DFT results

NbW8Cr (#160) | r2SCAN meta-GGA | net magnetic moment μ: 0.00 μ_B/atom